Computed values

Calculations on the Ti-V-Co compound Ti8VCo [No. 83] (double counting: fixed, bands: pbesol, kelvin: 600) with PBEsol+DMFT at 600 K with a fixed double counting, paramagnetic yield a gap in the paramagnetic DMFT spectral function of 0.0 eV, a ratio of the DMFT effective mass to the band mass of 1.45, a DMFT Sommerfeld coefficient per mole of formula units of 58.9 mJ/(mol K²), a maximum single-axis long-lived local moment of the paramagnetic phase from DMFT of 1.37 μ_B and a maximum DMFT instantaneous local moment √⟨m_z²⟩ of 2.30 μ_B.

Calculations on Ba4Be4Si19 [P42mc] with r²SCAN yield a magnetization M of 0.0 μ_B/atom.

With r²SCAN, we obtain for CrNiSi2 (chromium nickel silicide) [No. 11] a ρ of 5.49 g cm⁻³, a formation energy ΔE_cp relative to the most competing phases of 166 meV per atom, an atomization energy per atom of 4.58 eV atom⁻¹ and a total DOS at the Fermi energy of 0.23 per eV per atom.

Calculations on Fe11O16 (iron oxide) [No. 9] (element: Fe) with PBEsol+U+V yield an average linear-response Hubbard U of 6.30 eV, an average metal–ligand intersite Hubbard V from linear response of 1.11 eV and a d-orbital contribution to the valence band maximum from PBEsol+U+V of 19 %.